Calculated properties

According to transition-state theory on r²SCAN+rVV10, PCl3 adsorbed on amorphous SiO$_{2}$ surface with an OH density of 4.1 nm⁻² (1.45 nm² cell, gas at 10 Pa) (remark: not checked against measurements; one patch of a glass that a learned potential made; the slab has a lower form) has a log10 of the equilibrium fractional coverage by the intact molecule, ignoring reactions (250 °C) of -6.7.

According to transition-state theory on ωB97M-V//r²SCAN+rVV10, tetrakis(dimethylamido)molybdenum adsorbed on amorphous Ta$_{2}$O$_{5}$ surface with an OH density of 4.7 nm⁻² (1.27 nm² cell, gas at 10 Pa) (remark: not checked against measurements; one patch of a glass that a learned potential made; the slab has a lower form) has a log10 of the equilibrium fractional coverage by the intact molecule, ignoring reactions (250 °C) of -5.9.